Simulation summary

r2SCAN meta-GGA run on B6 Nb2 Si1 V9 (P4/mcc, No. 124) finished: average volume per atom = 11.0 Å^3/atom
r2SCAN+U run on Fe15 O24 Sc1 (R-3, No. 148) finished: noncollinear (NCL) energy gain ΔE vs. the lowest collinear (CL) state = 2.3 meV per magnetic atom, frozen-geometry noncollinear (NCL) energy gain = 4.4 meV per magnetic atom, E(lowest coplanar or collinear) − E(noncoplanar) = 0.0 meV per magnetic atom, energy lowering from the trial's own spin structure to the most stable one found, whether collinear or non-collinear = 6.1 meV per magnetic atom, angle between the nearest non-collinear spins = 167 °, resultant moment per magnetic site with spin orientations relaxed = 0.00 Bohr magnetons
r2SCAN meta-GGA run on FeNiB (Fmmm) finished: highest magnetic moment on any atom = 2.47 Bohr magnetons, saturation magnetisation μ_0M_s = 1.07 T, magnitude of the spin polarisation P at the Fermi energy = 19 %, energy advantage of parallel spin alignment over the best alternative arrangement = 5 meV per magnetic atom
r2SCAN meta-GGA run on MgMo2O7 (P-1) finished: ΔEf = -2.25 eV atom⁻¹